DFT results

1. mercuric sulfide (P42/mnm): r2SCAN energy of formation -0.20 eV/atom; vs experiment: HgS (P3121): formation enthalpy = -58.2 kJ/mol (298 K, red form)
2. LaYMg2Cd4 (P4/mmm): r2SCAN energy of formation -0.36 eV/atom
3. ordered Hf1.5Ti0.5CrSi2 (Amm2): optB86b-vdW (remark: doubtful: it includes the strain energy of another functional's geometry) energy of formation -0.61 eV/atom
4. Ti8Ta (I4/mmm): optPBE-vdW (remark: doubtful: it includes the strain energy of another functional's geometry) energy of formation 0.07 eV/atom
5. Mn4 Ti1 V5 (P4/mmm): HSE06 (remark: doubtful: it includes the strain energy of another functional's geometry) energy of formation 0.36 eV/atom
6. Mo1 Ta5 W6 (Immm): PBEsol energy of formation -0.10 eV/atom
7. Ti1 Zn1 Zr4 (P4/mmm): HSE06 (remark: doubtful: it includes the strain energy of another functional's geometry) energy of formation -0.02 eV/atom
8. K2CdSbH (P21/m): r2SCAN energy of formation -0.44 eV/atom
9. ordered CuInTe0.5S1.5 (C2): PET-OMat-S (machine-learned potential) energy of formation -0.42 eV/atom
10. RuCu8Al3 (P3m1): vdW-DF3-opt2 (remark: doubtful: it includes the strain energy of another functional's geometry) energy of formation -0.15 eV/atom
11. Al2 Ba1 Se2 Te2 (Cccm): HSE06 energy of formation -1.27 eV/atom
12. Ba2Mg2AsPH2 (P31m): PBEsol energy of formation -0.85 eV/atom
13. Cu1 Ir1 (C2/m): r2SCAN+SOC (remark: doubtful: it includes the strain energy of another functional's geometry) energy of formation 0.14 eV/atom
14. B2 Ti1 W1 (Pmc21): HSE06 (remark: doubtful: it includes the strain energy of another functional's geometry) energy of formation -0.86 eV/atom
15. Zn3Cd5S8 (Cm): r2SCAN (remark: doubtful: it includes the strain energy of another functional's geometry) energy of formation -0.85 eV/atom
16. VW3N4 (Imm2): OFR2 (remark: doubtful: it includes the strain energy of another functional's geometry) energy of formation -0.63 eV/atom
17. Au5 Pd4 (I4/mmm): HSE06 (remark: doubtful: it includes the strain energy of another functional's geometry) energy of formation -0.13 eV/atom
18. ordered BaSb0.5As1.5P (P1): r2SCAN energy of formation -0.74 eV/atom
19. Sn2 Ta1 (P6222): r2SCAN energy of formation 0.13 eV/atom
20. Ta5 W3 (P4/mmm): r2SCAN energy of formation -0.08 eV/atom
21. ordered GeSe0.5Te0.5 (R3m): BLYP (remark: doubtful: it includes the strain energy of another functional's geometry) energy of formation -0.09 eV/atom
22. Cl6 In1 Tl1 (C2): PET-OMat-S+D3(BJ) (machine-learned potential) energy of formation -1.19 eV/atom
23. RhPCl2 (P3m1): rVV10 energy of formation -0.87 eV/atom
24. In2AlPSbAs (Pm): BEEF-vdW (remark: doubtful: it includes the strain energy of another functional's geometry) energy of formation -0.20 eV/atom